{"formula": "Cl-doped amorphous In-Zn-O (one Cl_O, In:Zn = 2:1)", "case": "substituting an O whose pristine bonds were Zn 1.87 Å, In 2.04 Å, Zn 2.05 Å", "xc": "HISS", "remark": "a learned potential made the glass; not checked against measurements; one site in one model; one of its charges may have a lower form; includes a lasting rearrangement of the glass", "transition level ε(1+/1−) measured down from the CBM [eV]": -0.49}